DFT results

Calculations on tetragonal Cs2AuH2I (P4/mmm, tetragonal) with r2SCAN+rVV10 yield a net magnetization of 0.0 μB per atom.
Calculations on Ba2BiMgO6 (Fm-3m) with r2SCAN+rVV10 yield an average volume per atom of 14 Å^3/atom.
Calculations on AgNiCoO4 (P21) with DFT (r2SCAN) yield a formation enthalpy of -1.0 eV/atom.
With hybrid DFT (HSE06), we obtain for orthorhombic BaMg2Si2O7 (Pnma, orthorhombic) a computed energy gap of 6.1 eV.
With DFT-PBEsol, we obtain for rhombohedral MgVN2 (R-3m, rhombohedral) a B0 of 224 GPa.
Calculations on trigonal MoO2 (P31m, trigonal) with hybrid DFT (HSE06) yield a computed minimum vertical gap between the valence and conduction bands of 2.32 eV, a computed SOC-corrected band gap of 2.19 eV and a theoretical density of 5.13 g/cm³. Experimentally, MoO2 (distorted rutile, P21/c) has a density of 6.47 g/cm³.
With DFT (r2SCAN), we obtain for rhombohedral Ca4LaBiTa2O12 (R3, rhombohedral) an average volume per atom of 14 Å^3/atom.
With r2SCAN+U, Reuss's bound at 300 K, we obtain for tetragonal MoBO4 (I41/amd, tetragonal) a r2SCAN+U Reuss bulk modulus BR at 300 K of 239.1 GPa.
Calculations on AcOF (F-43m) (temperature: 300) with DFT (r2SCAN) yield a lattice contribution to the thermal conductivity at 300 K, maximized over direction (Boltzmann equation, r2SCAN functional) of 12.19 W/(m·K), a lattice contribution to the thermal conductivity at 300 K (directional average, single isotope per element, r2SCAN + BTE) of 12.19 W/(m·K), a four-phonon scattering rate of heat-carrying phonons normalized to their total rate at 300 K (Boltzmann equation, r2SCAN functional) of 6.1 %, a r2SCAN BTE mean free path Λ50 at 50% thermal conductivity accumulation at 300 K of 50.2 nm, a phononic thermal conductivity κph parallel to the crystallographic a axis at 300 K from the BTE at the r2SCAN level of 12.19 W/(m·K) and a component of the lattice thermal conductivity tensor along b at 300 K (DFT-r2SCAN, BTE) of 12.19 W/(m·K).
Calculations on monoclinic RbKFe2Si2O8 (P21, monoclinic) with r2SCAN+U+rVV10 yield a maximum on-site magnetic moment of 3.81 μB, a spontaneous magnetization of 0.00 T and an energy advantage of parallel spin alignment over the best alternative arrangement of -6.8 meV per magnetic atom.
With r2SCAN+U, we obtain for rhombohedral Tl2NiMnO6 (R3, rhombohedral) an electron density-of-states effective mass of 0.21 m_e, a hole density-of-states effective mass of 2.69 m_e, a smallest vertical gap to the next band up among states near the conduction band edge of 1.42 eV, a lightest principal electron mass of 0.33 m_e, a heaviest principal electron mass of 0.36 m_e and an abs(Ec↑ − Ec↓) of 0.07 eV.
Calculations on tetragonal Mg7CrS8 (I4/mmm, tetragonal) (temperature: 300) with Boltzmann equation in the hybrid HSE06 (remark: without scattering by spins, k-mesh untested) yield an average lattice thermal conductivity at 300 K (HSE06) of 7.9 W/(m·K), a κL along the lowest-κ direction at 300 K (HSE06, BTE) of 7.01 W/(m·K) and a κph anisotropy ratio (max/min, 300 K, HSE06-BTE) of 1.19.
Calculations on rhombohedral Cu4Re6Te3S8 (R-3c, rhombohedral) with an optimally tuned hybrid with spin-orbit coupling yield a computed energy gap of 1.5 eV.
Calculations on Tb4CO3 (P2/c) with DFT (r2SCAN) yield a rigidity modulus of 100 GPa and a modulus of elasticity in tension of 247 GPa.
With DFT (r2SCAN), we obtain for MgAl3B8 (P6/mmm) (no spin) a formation enthalpy of -0.1 eV/atom.
With r2SCAN+U, we obtain for TlFeOF2 (P4/mmm) a rigidity modulus of 53 GPa and a modulus of elasticity in tension of 136 GPa.
With r2SCAN+rVV10, we obtain for triclinic Ag3CuSi2Te6 (P1, triclinic) an average volume per atom of 29 Å^3/atom.
With Boltzmann equation in PET-MAD, on a structure that the potential relaxed and DFT didn't, we obtain for rhombohedral AlSiPN4 (R-3, rhombohedral) (temperature: 300, grain: 20) a mean lattice thermal conductivity κL at 300 K (BTE, machine learning potential) of 46.20 W/(m·K), a highest principal lattice thermal conductivity at 300 K from the Peierls–Boltzmann equation with a machine-learned force field of 61.33 W/(m·K), a Boltzmann-transport lattice thermal conductivity κl along the poorest-conducting direction at 300 K from a machine-learned force field of 38.63 W/(m·K), a lattice thermal conductivity anisotropy ratio κ_max/κ_min at 300 K (BTE, machine-learned potential) of 1.59, a κL,avg (300 K, isotopically pure, BTE, MLIP) of 46.36 W/(m·K) and a MLIP-BTE average phonon linewidth normalized by frequency at 300 K of 0.35 %.
With linear response in r2SCAN, we obtain for tetragonal Mo5GeB2 (I4/mcm, tetragonal) a total EPC strength of 0.79.
Calculations on CuAl5S8 (F-43m) (temperature: 300) with hybrid DFT (HSE06) yield a κL,c (300 K, BTE, HSE06) of 7.70 W/(m·K).
With DFT (r2SCAN), we obtain for tetragonal Ba2AuO4 (I4/mmm, tetragonal) a computed energy gap of 0.0 eV.
Calculations on tetragonal Nb2ON2F (I4/mmm, tetragonal) with DFT (r2SCAN) yield a smallest eigenvalue of the plasma frequency tensor of 2.97 eV, a middle principal plasma frequency normalised by the highest of 1, a flat-surface absorptance averaged over the solar spectrum of 56 %, a luminous transmittance in daylight (10 nm film) of 73 %, a localised surface plasmon Q factor (−ε1/ε2) for 633 nm light of 0.00 and a reflectivity R(λ = 633 nm) of 10 %.
With r2SCAN, for the best-conducting or the mean polarisation, we obtain for rhombohedral Ti5Ge2N8 (R-3m, rhombohedral) an energy of the first plasmon for the polarisation of highest conductivity or averaged over polarisations of 1.98 eV.
Calculations on hexagonal AcCu2Al3 (P6/mmm, hexagonal) with DFT (r2SCAN) yield a rigidity modulus of 53 GPa and a modulus of elasticity in tension of 134 GPa.